{"formula": "hydroxylated monoclinic HfO₂(001) surface (7.6 bridging OH/nm²)", "case": "F atom (bonded to Hf of the surface; F-surface Hf 1.97 Å) of reacted NF3 (split into NO (with O from the slab, on O) and 3 × F (on Hf)), adsorbed at an areal density of 0.95/nm²", "xc": "r²SCAN ΔSCF on r²SCAN+rVV10 geometries", "remark": "not checked against measurements; other products may be lower", "F 1s BE shift (reference: F attached to N in NF₃ vapor) [eV]": -6.20, "initial-state contribution to the F 1s core-level shift relative to F bonded to N in gas-phase NF₃ [eV]": -4.40, "F 1s core-level shift minus its initial-state part, relative to F bonded to N in gas-phase NF₃ [eV]": -1.80}
{"formula": "amorphous GaZnO_x (Ga/Zn = 1/2)", "case": "O atom (neighbours Ga at 1.82 Å (which has 4 O), Zn at 1.95 Å (4 O), Zn at 1.96 Å (4 O)), defect-free, melt-quenched sample 5", "xc": "r²SCAN", "remark": "not checked against measurements; a learned potential made the glass", "ΔE_B(O 1s, initial state) with respect to the pristine-film O average [eV]": 0.08}
{"formula": "uncoated rutile-phase TiO₂(110)", "case": "ordered monolayer of the carboxylic acid C13H23F3O2 (R-COOH → RCOO* + H*, R = 12,12,12-trifluorododecyl, H* on a surface anion)", "xc": "r²SCAN+rVV10 on rev-vdW-DF2 geometries", "remark": "this kind of calculation missed its lab check; sensitive to the slab's thickness; at one density or more, not every molecule is bonded to the surface; at one density or more, protons moved, so the layer isn't quite the equation's product", "grafting density σ with minimum energy per molecule (σ = 2.61, 3.49 or 3.92) [molecules/nm²]": 2.61}
{"formula": "reaction Ru(MeCp)2* → Ru(cyclo[C(CH2)CHCHCHCH])(MeCp)* + H* on Ru(0001) precovered with 10.1 H per nm²", "case": "cell cross-section 1.59 nm^2", "xc": "harmonic transition-state theory on r²SCAN+rVV10//rev-vdW-DF2", "remark": "the same calculation in rev-vdW-DF2 missed its lab check on clean surfaces' barriers; the search may have missed a lower arrangement of the layer; may be too fast, as any rise to the separated fragments isn't counted", "log10 of the forward rate constant in s⁻¹ at 200 °C": 8.4, "log10 of the forward rate constant in s⁻¹ at 300 °C": 9.2, "log10 of the forward rate constant in s⁻¹ at 400 °C": 9.8}
{"formula": "reaction Pt(CH3)2(CO)2(g) → Pt(s) + 1/3 C2H2(g) + 2 CO(g) + 4/3 CH4(g)", "xc": "rev-vdW-DF2", "remark": "this method missed its lab check, putting depositions too far uphill", "ΔE_elec of reaction [eV]": 0.72, "reaction free energy ΔG(T = 200 °C, p_i = 1 bar for each gas) [eV]": -1.02, "reaction free energy ΔG(T = 300 °C, p_i = 1 bar for each gas) [eV]": -1.35, "reaction free energy ΔG(T = 400 °C, p_i = 1 bar for each gas) [eV]": -1.67}
{"formula": "conversion of surface-bound HCOOH to surface-bound HCOO and one H adatom on Mo(110) with acac preadsorbed at an areal density of 2.3 nm⁻²", "case": "1.75 nm² cell, acac: acetylacetonate", "xc": "rev-vdW-DF2", "remark": "this method missed its lab check on clean surfaces' barriers; the layer has a lower arrangement that the search missed; the clean surface's cell may differ in width", "coverage-induced shift of the transition-state energy from its clean-surface value, both relative to the gas phase [eV]": 0.26}
{"formula": "Be-substituted m-phase HfO₂ (P21/c) with a Be cation fraction of 3.12% and a compensating O-vacancy fraction of 1.56%", "case": "ε_xx = ε_yy = -2% referred to the polar phase's (111) plane, this phase's own lowest-energy orientation, one SQS realization, Hf₃₁BeO₆₃", "xc": "HSE06 on r²SCAN+rVV10 geometries", "remark": "not checked against measurements; the monoclinic phase is strongly distorted", "computed VBM–CBM gap (counting any defect levels) [eV]": 5.9}
{"formula": "adsorbed Co(Me-amd) + adsorbed O → adsorbed Co + adsorbed CH₃NC(CH₃)(O)NCH₃ on an Co(0001) slab", "case": "Me-amd: N,N'-dimethylacetamidinate", "xc": "r²SCAN+rVV10//rev-vdW-DF2", "remark": "the same calculation in rev-vdW-DF2 missed its lab check", "activation energy relative to the separately adsorbed reactants [eV]": 1.47}
{"formula": "aluminum arsenide", "sg": "F4̄3m, cubic", "case": "compression ∥ [110], all other σ_ij = 0", "xc": "r²SCAN", "Young's modulus E in the linear elastic regime [GPa]": 118}
{"formula": "reaction Ir(acac)* + H* → Ir* + Hacac* on Ir(100)", "case": "Hacac: acetylacetone (enol), acac: acetylacetonate", "xc": "r²SCAN+rVV10//rev-vdW-DF2", "remark": "this method puts whole depositions too far uphill", "ΔE_r (each adsorbed species calculated separately) [eV]": 0.32}
{"formula": "clean m-ZrO₂(1̄11)", "case": "N atom (bonded to 2 C and Zr; one of 2 alike) of intact adsorbed Zr(NEtMe)4, adsorbed at an areal density of 0.75/nm²", "xc": "PBEsol ΔSCF on r²SCAN+rVV10 geometries", "remark": "its lab check passed, but had no case like this", "N 1s core-level binding energy (CLBE, from the surface's pre-adsorption vacuum level, aligned to one measured peak) [eV]": 402.38}
{"formula": "HfF4(100)", "case": "ligand transfer F* + TiCl4 → Cl* + TiFCl3, which hands Cl to a top Hf atom (originally bonded to 6 F; already with 2 Cl in place of as many F), 1.52 nm² cell", "xc": "r²SCAN+rVV10", "remark": "other bonds change too; the saddle may be that of another motion", "ZPVE correction to the activation barrier from the adsorbed state [eV]": 0.00, "ΔZPE‡ (separated reactants → TS) [eV]": 0.04}
{"formula": "unsupported (111) nanosheet comprising 6 cationic layers of orthorhombic Pca21-Hf₀.₅Zr₀.₅O₂", "case": "polar axis c, Hf and Zr in alternate planes, with 1 × (OH⁻ added on the positive face and H⁺ added on the negative face), doped with 2 Gd for Hf and 1 O vacancy per 45 Å² cell, dopants in the outermost cation layer at the polarization's negative face", "xc": "r²SCAN on r²SCAN+rVV10 geometries", "remark": "not checked against measurements; includes a lasting rearrangement of the host; sensitive to the arrangement of H", "Δ[E_vac(+P face) − E_vac(−P face)] on doping [eV]": 0.77}
{"formula": "V2N", "sg": "P-31m", "case": "Sb on V's site", "xc": "r²SCAN", "net Bader charge of antimony [e]": -0.01, "atomic magnetic moment of antimony [Bohr magnetons]": 0, "defect relaxation volume [Å³]": 8.8, "shortest antimony-nitrogen distance [Å]": 2.19, "shortest antimony-vanadium distance [Å]": 2.66}
{"formula": "β-Si3N4", "sg": "P63/m", "case": "vacancy of N next to interstitial H, on the N site with 3 Si neighbours at a mean 1.73 Å, net spin 0 μB at charge +2 and 1 μB at charge +1", "xc": "DD-r²SCAN", "remark": "one charge is never the lowest (negative U); such barriers missed their lab check, and real ones can be far lower", "classical thermal barrier for hole capture from the 1D configuration-coordinate model, starting charge state +1 [eV]": 0.32, "nonradiative hole capture barrier in the Marcus approximation, charge state +1 before capture [eV]": 0.35}
{"formula": "cleavage of the silicon–chlorine bond by aqueous F⁻ on a halogen-etched silicon surface modeled as a Si(SiH₃)₃–Cl cluster", "case": "with 4 extra explicit water molecules and 1 M etchant, via an associative route", "xc": "ωB97M-V/C-PCM//B3LYP-D4", "remark": "this method missed its lab check; no saddle was found, so a constrained structure stands in for it", "Gibbs free energy of TS2 (Si–Cl bond cleavage) relative to the separated reactants at 25 °C [kJ mol⁻¹]": -36.1}
{"formula": "wurtzite AlN", "sg": "P63mc", "case": "Zr on Al's site next to interstitial H, charge 0, Cs symmetry, local vibrational mode: the 2nd highest of 3", "xc": "r²SCAN", "fraction of the mode's kinetic energy localized on the defect's H atom": 0.96, "vibration angle of the defect's H atom with respect to the c-axis [°]": 89}
{"formula": "alpha-Al2O3", "sg": "R-3c", "case": "Na on Al's site, charge -1, spin 1/2, about C1 symmetry, nucleus: Al with 6 O at 1.78 to 2.03 Å, 1.96 Å from the atom with the most spin", "xc": "DD-PBE0 on HSE06 geometries", "Voronoi spin population of the atom [electrons]": -0.007}
{"formula": "magnesium-doped cubic BN (space group F-43m), 6.25% B-site substitution, 5.3×10²¹ cm⁻³", "case": "periodic neutral impurities, r2SCAN lattice of the undoped host, spin-orbit coupling neglected", "xc": "TASK on r²SCAN geometries", "remark": "the same calculation in HSE06 missed its lab check", "optical effective mass of the undoped host at the same hole concentration in the rigid-band approximation [mₑ]": 0.723, "unscreened ħω_p (undoped host, rigid bands, same hole concentration) [eV]": 3.18}
{"formula": "ordered Ga₀.₂₅Al₀.₇₅P", "sg": "P4̄3m, cubic", "case": "Arᵢ defect, alloy with ordered site occupancies", "xc": "DD-RSH-CAM", "remark": "the carriers may be the host's own; a lower state may be missing; this method missed its lab check", "charge-state transition level (2+/0) referenced to the VBM [eV]": 0.84, "charge-state transition level (2+/0) under the CBM [eV]": 1.62}
{"formula": "Si(110) with an on-top H monolayer (one per top Si) in which F replaces H at an areal density of 7.2 nm⁻²", "case": "recoil ejection of F from the surface, primary knock-on atom F, 0.03 Å deeper than the outermost atom, 1 F–Si bond to the slab, directed along the normal toward vacuum, 1.25 nm² cell, 0 K", "xc": "r²SCAN molecular dynamics", "remark": "not checked against measurements", "est. post-escape outward K.E. of F (recoil energy 7.181 eV) [eV]": 0.13, "est. post-escape outward K.E. of F (recoil energy 8.224 eV) [eV]": 1.54}
{"formula": "fully NH-covered TiN(111), with NH on the N sites that continue the bulk lattice", "case": "surface N atom (bonded to 2 Ti; accepting an H bond from O; level with the adsorbate-free surface's top heavy atom) beside reacted O3 (split into HO2 (with H from the slab, on Ti) and O (on Ti)), adsorbed at an areal density of 1.08/nm²", "xc": "RPBE ΔSCF on r²SCAN+rVV10 geometries", "remark": "its lab check passed, but had no case like this; an idealized termination; other products may be lower", "N 1s core-level binding energy relative to E_F (calibrated against one experimental peak) [eV]": 395.34, "N 1s chemical shift referenced to the substrate's own N 1s line [eV]": -1.88}
{"formula": "rocksalt magnesium oxide", "case": "nearest-neighbor Ga(Mg)–Ga(Mg) pair, charge +1, spin 1/2, about C2v symmetry, nucleus: Mg with 6 O at 2.05 to 2.13 Å, 4.32 Å from the atom with the most spin, mean of 2 alike", "xc": "DD-PBE0 on HSE06 geometries", "remark": "this charge is never the stable one", "²⁵Mg quadrupolar coupling constant C_Q [MHz]": -3.22, "Voronoi spin population of the atom [electrons]": 0.008}
{"formula": "amorphous indium gallium zinc oxide with an atomic ratio of In:Ga:Zn = 3:2:1", "case": "O atom (bonded to 2 Ga and 1 Zn; 3.84 Å from the defect) at interstitial H (charge +1; as a hydroxyl; nearest metals Ga at 2.4 Å, Zn at 2.5 Å, Ga at 2.8 Å, Zn at 2.9 Å and Ga at 3.1 Å)", "xc": "HSE06 on r²SCAN geometries", "remark": "such values missed their lab check; a learned potential made the glass", "C_Q (e²qQ/h) of ¹⁷O [MHz]": 5.56}